First-principles data

DFT (PBEsol) run on Nb2CN(11-20) (P3m1), 9.8 Å thick film finished: mean distance to the nearest neighbour = 2.009 Å, distance between the film's outermost nuclei = 8.230 Å, shortest distance between two atoms = 1.965 Å
DFT (r2SCAN) run on rock-salt ScP (Fm-3m), neutral H interstitial, 32-atom cell, Sc-rich (remark: doubtful: it includes the strain energy of another functional's geometry) finished: formation energy = 0.79 eV
DFT (r2SCAN) run on Al4P3As (R3m) finished: computed band gap = 1.67 eV
r²SCAN+D3(BJ)-ATM run on Ga2TeSe (R3m), freestanding sheet, 2 ML finished: cleavage energy = 0.22 J/m2
HSE06@PBE run on InI (Cmcm), freestanding sheet, 1-layer finished: ionization energy = 5.26 eV
DFT (PBEsol) run on ScZrTiTaO8 (I-4) finished: computed band gap = 2.71 eV
HSE06@PBE run on Mg2PCl(11-20) (P3m1), 7.9 Å thick film finished: ionization energy = 5.49 eV
rev-vdW-DF2 run on Ni2SbPS6 (P31m), sheet, 2 layers finished: cleavage energy = 0.40 J/m2
revPBE run on Cu3Al (P4/mmm) finished: density of states within about 0.4 eV of the Fermi level = 0.295 states/eV per atom
PBE+D3(BJ) run on BiSb3Te6 (P1), neutral Te vacancy (V(Te)) (site 2 of 6), 30-atom supercell, referenced to the pure elements finished: formation energy = 1.59 eV
r²SCAN0 run on CuAlSSe (Cm), neutral Se-on-S antisite, under -2.25% of biaxial strain in the (11-20) plane (on the ordered crystal's own axes), 36-atom cell finished: computed widest gap near the Fermi level = 1.764 eV, computed gap between filled and empty levels = 1.764 eV
DFT (PBEsol) run on YScInN3 (I4mm) finished: bulk modulus = 178 GPa
DFT (PBE) run on InGa5P6 (P1), neutral Ga vacancy (V(Ga)) (site 4 of 5), 24 atoms per supercell finished: computed widest gap near the Fermi level = 0.789 eV, computed gap between filled and empty levels = 0.000 eV
DFT (PBE) run on Cd2ZnSe3(100) (I-4m2), 8.5 Å thick film finished: surface energy = 0.27 J/m2
PET-MAD-S 1.6 (machine-learned potential) run on In2Al2SeS5 (C2) finished: shear modulus (Hill average) = 35.21 GPa, Young's modulus (Hill average) = 93.25 GPa, highest zone-centre vibration of the computed cell = 364.2 cm⁻¹, energy of mixing from InAlS3 and InAlSe3 in the R32 structure = 13.20 meV/atom, Poisson's ratio (Hill average) = 0.324, longitudinal speed of sound in a polycrystal = 5.621 km/s
DFT (r2SCAN) run on SrAlSi (P-6m2), Ga-on-Si substitution (Ga(Si)), sublattice concentration 1/8 finished: density of states within about 0.4 eV of the Fermi level = 0.352 states/eV per atom
WC run on hcp Ni(0001) (P63/mmc), 15.9 Å thick film finished: density of states within about 0.2 eV of the Fermi level = 1.910 states/eV per atom, spin polarisation near the Fermi level = -82.22 %, largest spin moment on one atom = 0.700 μB
SevenNet-0 (machine-learned potential) run on Li16Nb2N8O (R-3), neutral N interstitial, 27-atom cell, from the pure elements finished: formation energy = 1.37 eV
DFT (PBE) run on Hf2TiN3(10-10) (P-3m1), 5.5 Å thick film finished: work function = 3.93 eV
r²SCAN+D3(BJ) run on WMoS2Se2 (Pm) finished: formation energy = -0.85 eV/atom
DFT (PBEsol) run on TiNbO4(100) (Cmmm), 13.2 Å thick film finished: surface energy = 0.73 J/m2
DFT (r2SCAN) run on CeZr3O8 (Pm-3m) (remark: doubtful) finished: mean electron effective mass = 7.85 m_e
DFT (r2SCAN) run on CSi3(11-20) (P3m1), 8.5 Å thick film finished: surface energy = 0.87 J/m2
DFT (PBEsol) run on Pt6ZnSn (P4/mmm), Al-on-Zn substitution (Al(Zn)), sublattice concentration 1/4 (remark: doubtful: it includes the strain energy of another functional's geometry) finished: substitution energy = -1.45 eV